L21 AlHfPd<sub>2</sub>; TASK (remark: not checked against measurements; the lattice has imaginary phonons at 295 K in one or more functionals); Fermi surface area summed over both spins 28.1 Å⁻²; mean Fermi velocity 6.11 ×10⁵ m/s; density of states at the Fermi level 0.490 states/(eV atom)
D023 Al3Zr (I4/mmm), D023 structure; HSE06 (remark: not checked against measurements); Fermi surface area summed over both spins 15.7 Å⁻²; mean Fermi velocity 8.69 ×10⁵ m/s; density of states at the Fermi level 0.209 states/(eV atom)
Laves phase Cu<sub>3</sub>Mg<sub>2</sub>Si; RPBE (remark: not checked against measurements); Fermi surface area summed over both spins 20.0 Å⁻²; mean Fermi velocity 8.30 ×10⁵ m/s; density of states at the Fermi level 0.230 states/(eV atom)
Mo<sub>2</sub>N (I4<sub>1</sub>/amd, #141); RPBE (remark: not checked against measurements; the lattice has imaginary phonons at 295 K in one or more functionals); Fermi surface area summed over both spins 38.3 Å⁻²; mean Fermi velocity 4.24 ×10⁵ m/s; density of states at the Fermi level 0.788 states/(eV atom)
Ag; r2SCAN (remark: not checked against measurements); Fermi surface area summed over both spins 35.9 Å⁻²; mean Fermi velocity 15.1 ×10⁵ m/s; density of states at the Fermi level 0.258 states/(eV atom)
RhMg<sub>2</sub> (I4/mmm, #139); PBEsol (remark: not checked against measurements); Fermi surface area summed over both spins 23.5 Å⁻²; mean Fermi velocity 7.84 ×10⁵ m/s; density of states at the Fermi level 0.321 states/(eV atom)
gamma-Ni<sub>3</sub>Mo, a < b setting; LAK (remark: not checked against measurements); Fermi surface area summed over both spins 29.4 Å⁻²; mean Fermi velocity 3.22 ×10⁵ m/s; density of states at the Fermi level 0.773 states/(eV atom)
SrPd5 (P6/mmm); RPBE (remark: not checked against measurements); Fermi surface area summed over both spins 28.7 Å⁻²; mean Fermi velocity 4.11 ×10⁵ m/s; density of states at the Fermi level 1.01 states/(eV atom)
A15 Mo3Al (Pm-3n); LAK (remark: not checked against measurements); Fermi surface area summed over both spins 21.8 Å⁻²; mean Fermi velocity 5.17 ×10⁵ m/s; density of states at the Fermi level 0.443 states/(eV atom)
beta-AlNi; HSE06 (remark: not checked against measurements); Fermi surface area summed over both spins 42.1 Å⁻²; mean Fermi velocity 10.5 ×10⁵ m/s; density of states at the Fermi level 0.295 states/(eV atom)
Cr<sub>2</sub>Ti (Fd-3m, #227); PBEsol (remark: not checked against measurements); Fermi surface area summed over both spins 25.4 Å⁻²; mean Fermi velocity 4.46 ×10⁵ m/s; density of states at the Fermi level 0.524 states/(eV atom)
NaTl-type LiZn (Fd-3m); TASK (remark: not checked against measurements); Fermi surface area summed over both spins 35.9 Å⁻²; mean Fermi velocity 12.0 ×10⁵ m/s; density of states at the Fermi level 0.274 states/(eV atom)
Cu<sub>4</sub>MgY (F-43m, #216); r2SCAN (remark: not checked against measurements); Fermi surface area summed over both spins 23.2 Å⁻²; mean Fermi velocity 5.87 ×10⁵ m/s; density of states at the Fermi level 0.395 states/(eV atom)
GaAu<sub>2</sub>Mg (P6<sub>3</sub>/mmc, #194); LAK (remark: not checked against measurements); Fermi surface area summed over both spins 21.6 Å⁻²; mean Fermi velocity 12.5 ×10⁵ m/s; density of states at the Fermi level 0.203 states/(eV atom)
V<sub>3</sub>B<sub>4</sub> (Immm, #71); r2SCAN with spin–orbit coupling (remark: not checked against measurements); Fermi surface area summed over both spins 32.5 Å⁻²; mean Fermi velocity 4.71 ×10⁵ m/s; density of states at the Fermi level 0.383 states/(eV atom)
B2 BePd (Pm-3m, #221); r2SCAN (remark: not checked against measurements; the lattice has imaginary phonons at 295 K in one or more functionals); Fermi surface area summed over both spins 38.4 Å⁻²; mean Fermi velocity 8.67 ×10⁵ m/s; density of states at the Fermi level 0.514 states/(eV atom)
Al<sub>2</sub>IrLi (Fm-3m, #225); HSE06 (remark: not checked against measurements); Fermi surface area summed over both spins 36.2 Å⁻²; mean Fermi velocity 10.3 ×10⁵ m/s; density of states at the Fermi level 0.320 states/(eV atom)
AlTaNi<sub>2</sub> (Fm-3m, #225); r2SCAN with spin–orbit coupling (remark: not checked against measurements; the lattice has imaginary phonons at 295 K in one or more functionals); Fermi surface area summed over both spins 25.5 Å⁻²; mean Fermi velocity 4.27 ×10⁵ m/s; density of states at the Fermi level 0.512 states/(eV atom)
ScOs2 (P63/mmc); r2SCAN with spin–orbit coupling (remark: not checked against measurements); Fermi surface area summed over both spins 24.8 Å⁻²; mean Fermi velocity 3.00 ×10⁵ m/s; density of states at the Fermi level 0.962 states/(eV atom)
B2 AlIr; r2SCAN with spin–orbit coupling (remark: not checked against measurements); Fermi surface area summed over both spins 12.0 Å⁻²; mean Fermi velocity 8.20 ×10⁵ m/s; density of states at the Fermi level 0.185 states/(eV atom)
Nb2B3 (Cmcm); TASK (remark: not checked against measurements); Fermi surface area summed over both spins 28.3 Å⁻²; mean Fermi velocity 7.43 ×10⁵ m/s; density of states at the Fermi level 0.258 states/(eV atom)
InAg<sub>2</sub>Mg (Fm-3m, #225); LAK (remark: not checked against measurements; the lattice has imaginary phonons at 295 K in one or more functionals); Fermi surface area summed over both spins 24.9 Å⁻²; mean Fermi velocity 14.8 ×10⁵ m/s; density of states at the Fermi level 0.198 states/(eV atom)
Mo<sub>3</sub>Al<sub>8</sub> (C2/m, #12); r2SCAN (remark: not checked against measurements; it has a gap in HSE06, so may be no metal); Fermi surface area summed over both spins 0.675 Å⁻²; mean Fermi velocity 2.47 ×10⁵ m/s; density of states at the Fermi level 0.0330 states/(eV atom)
Os<sub>2</sub>LuSi<sub>2</sub> (I4/mmm, #139); r2SCAN with spin–orbit coupling (remark: not checked against measurements); Fermi surface area summed over both spins 24.3 Å⁻²; mean Fermi velocity 5.05 ×10⁵ m/s; density of states at the Fermi level 0.537 states/(eV atom)
L12 InAg<sub>3</sub>; PBEsol (remark: not checked against measurements); Fermi surface area summed over both spins 34.0 Å⁻²; mean Fermi velocity 13.2 ×10⁵ m/s; density of states at the Fermi level 0.292 states/(eV atom)
Ru; r2SCAN (VASP) (remark: not checked against measurements); Fermi surface area summed over both spins 66.0 Å⁻²; mean Fermi velocity 7.57 ×10⁵ m/s; density of states at the Fermi level 0.769 states/(eV atom)
InCu<sub>4</sub>Mg (F-43m, #216); r2SCAN with spin–orbit coupling (remark: not checked against measurements); Fermi surface area summed over both spins 35.3 Å⁻²; mean Fermi velocity 8.31 ×10⁵ m/s; density of states at the Fermi level 0.434 states/(eV atom)
CaCu5-type Cu<sub>5</sub>La; r2SCAN (remark: not checked against measurements); Fermi surface area summed over both spins 30.3 Å⁻²; mean Fermi velocity 5.45 ×10⁵ m/s; density of states at the Fermi level 0.631 states/(eV atom)
LuRh3B2 (P6/mmm); TASK (remark: not checked against measurements); Fermi surface area summed over both spins 24.3 Å⁻²; mean Fermi velocity 6.91 ×10⁵ m/s; density of states at the Fermi level 0.318 states/(eV atom)
In<sub>2</sub>RuLi (Fm-3m, #225); PBEsol (remark: not checked against measurements); Fermi surface area summed over both spins 31.2 Å⁻²; mean Fermi velocity 7.24 ×10⁵ m/s; density of states at the Fermi level 0.490 states/(eV atom)
B19 IrMo (Pmma, #51); r2SCAN with spin–orbit coupling (remark: not checked against measurements); Fermi surface area summed over both spins 41.6 Å⁻²; mean Fermi velocity 6.28 ×10⁵ m/s; density of states at the Fermi level 0.656 states/(eV atom)
Heusler AlZrPd<sub>2</sub> (Fm-3m, #225); HSE06 (remark: not checked against measurements; the lattice has imaginary phonons at 295 K in one or more functionals); Fermi surface area summed over both spins 26.7 Å⁻²; mean Fermi velocity 5.63 ×10⁵ m/s; density of states at the Fermi level 0.534 states/(eV atom)